First-principles data

Within r²SCAN+rVV10, the (0001) surface of AuSn2 (space group P-3m1) is found to have a WF of 4.3 eV.
The (201) face of Li2MgGa (space group P4/nmm, #129) was studied in r²SCAN, where its WF equals 3.4 eV.
Within r²SCAN, the (101) face of Nb6Si5 (space group Ibam, #72) is found to have a WF of 4.1 eV.
Within r²SCAN, the (10-13) surface of LiZrSe2 (space group P-3m1) is found to have a WF of 3.4 eV.
Within r²SCAN, the (112) surface of Fe3Rh (space group I4/mmm) is found to have a WF of 4.8 eV.
The (104) surface of Ta3Tc (space group P4/nmm) was studied in r²SCAN, where its WF equals 4.7 eV.
The (111) face of PtZn3 (space group Pm-3m, #221) was studied in r²SCAN, where its WF equals 4.8 eV.
Within r²SCAN, the (105) face of Zr5Zn4 (space group I4/mmm, #139) is found to have a WF of 3.9 eV.